DFT results

Within DFT (r2SCAN), Cu2InBS4 (I-4) is found to have an ε_elec from r2SCAN of 7.72.